DFT results

We ran PBE0-D3(BJ)/SMD//B3LYP-D4 on the aqueous cleavage of the Si-N bond of Si(NHSiH3)(NH2)2-NHSiH3 (a cluster model of silicon nitride) by HF2⁻ with NH4⁺ (3 further explicit waters, etchant at 1 mol/L, its parts already together, associative path) (remark: this method missed its lab check) and found that its Gibbs energy of the reactant complex relative to the separated reactants (25 °C) is 4.2 kJ/mol, its Gibbs energy of the first transition state relative to the separated reactants (Si-F forms, 25 °C) is 23.4 kJ/mol, its Gibbs energy of the first intermediate relative to the separated reactants (adduct, 25 °C) is -40.0 kJ/mol, its Gibbs energy of the second transition state relative to the separated reactants (H transfer, 25 °C) is -29.0 kJ/mol, its Gibbs energy of the second intermediate relative to the separated reactants (adduct, 25 °C) is -30.0 kJ/mol and its Gibbs energy of the third transition state relative to the separated reactants (Si-F forms, 25 °C) is 7.8 kJ/mol.